First-principles data

Compound; Space group; Case; Method; WF [eV]
Sc4GaS2; Cmcm; (130) surface; r2SCAN+rVV10; 3.44
DyCo2Ge2; I4/mmm; (105) facet; r2SCAN meta-GGA; 3.90
HfNbC; Pmn21; (010) surface; r2SCAN meta-GGA; 3.40
CaRh3; C2/m; (20-1) facet; r2SCAN meta-GGA; 3.06
B2 ScIr; Pm-3m; (211) facet; GGA-PBEsol; 3.58
Zr5NiSb3; P63/mcm; (11-20) facet, nonmagnetic calculation; r2SCAN meta-GGA; 4.04
HfNi6Si4; R-3m; (01-15) facet; r2SCAN meta-GGA; 4.87
D019 Fe3Ga; -; (11-20) facet; r2SCAN meta-GGA; 4.17
hexagonal Mn3Ga; -; (0001) facet; r2SCAN meta-GGA; 4.32
HfZn2Al; P4/mmm; (211) facet; GGA-PBEsol; 4.02
Li3Pd; Fm-3m; (110) facet; r2SCAN meta-GGA; 3.20
ScIr3B; Pm-3m; (110) surface; r2SCAN+rVV10; 4.72
skutterudite Sn3Ir2Te3; -; (10-11) facet; r2SCAN+rVV10; 4.56
L11 PdAg; -; (01-12) facet; r2SCAN+rVV10; 4.90
HfNb2B4; Immm; (110) surface; r2SCAN meta-GGA; 3.95
CaCu9Si2; I41/amd; (210) surface; r2SCAN meta-GGA; 4.30
VCuAl2; P4/mmm; (110) surface; r2SCAN+rVV10; 3.93
YRu; Pm-3m; (110) facet; r2SCAN meta-GGA; 3.77
Ho5Os2Te2; Cmcm; (001) facet; r2SCAN meta-GGA; 3.18
Mn2Ga3; P4/m; (210) surface; r2SCAN meta-GGA; 4.53
Y2Pt3Cu; R-3m; (11-20) facet; r2SCAN meta-GGA; 3.79
Ni6GaSi; P4/mmm; (112) surface; r2SCAN meta-GGA; 4.86
Tb2Co2In; Cmmm; (010) surface; r2SCAN meta-GGA; 3.86
Ag2SiTe3; Imm2; (010) facet; r2SCAN+rVV10; 4.79
Cu2As; P4/nmm; (100) surface; r2SCAN meta-GGA; 4.80
Li3LaPt2; C2/m; (20-1) facet; r2SCAN meta-GGA; 2.68
CoZnSb2; P-3m1; (11-20) facet, nonmagnetic calculation; r2SCAN meta-GGA; 4.60
Sc2PdIn; P4/mmm; (110) facet; r2SCAN meta-GGA; 3.76
GdRhTe; Pnma; (210) surface; r2SCAN+rVV10; 3.41
Hf6ON; R-3; (2-1-13) facet; r2SCAN meta-GGA; 3.91
Ti2CrRh; P4/mmm; (103) facet; r2SCAN meta-GGA; 4.08
Th2Ge; I4/mcm; (101) facet; r2SCAN meta-GGA; 2.97